{"compound": "W2Mo2SeTe7", "space_group": "P3m1", "system": "under uniaxial strain of +2% in the [1-100] direction", "method": "r²SCAN+rVV10", "lattice constant a [Å]": 3.565, "c [Å]": 28.05, "calculated density [g/cm3]": 8.338, "⟨d_NN⟩ [Å]": 2.696, "shortest bond length from Se to its first coordination sphere [Å]": 2.573, "longest Se–neighbour distance in the first coordination sphere [Å]": 2.591}